DFT results

We ran DFT-r2SCAN on mode I cleavage on (211) in Al in Fm$\bar{3}$m (cut between atomic planes 0.81 Å apart) and found that its rigid separation energy (at a rigid opening of 0.15 Å) is 0.064 J/m², its rigid separation energy (at a rigid opening of 0.3 Å) is 0.217 J/m², its rigid separation energy (at a rigid opening of 0.45 Å) is 0.414 J/m², its rigid separation energy (at a rigid opening of 0.54 Å) is 0.542 J/m², its rigid separation energy (at a rigid opening of 0.6 Å) is 0.627 J/m² and its rigid separation energy (at a rigid opening of 0.8 Å) is 0.898 J/m².

We ran DFT-r2SCAN on cleavage through a sheet of interstitial H in the (111) plane of Cu in Fm-3m (4.52 H per nm² or 1 per 4 primitive cells of the plane, neutral cell, cut between atomic planes 2.06 Å apart) and found that its rigid separation energy (rigidly separated, far apart) is 2.656 J/m².